Calculations on KCeCl3 (Pnma, No. 62) with r2SCAN+U (remark: the magnetic order is undecided) yield a largest atomic moment of 1.48 μB, a magnetisation of 0.15 T and a lead of parallel spins over the best other order of 1 meV per magnetic atom. Calculations on K18BiP5 (Cm, No. 8) with HSE06 with spin-orbit coupling yield a narrowing of HSE06's band gap by spin-orbit coupling of 0.28 eV.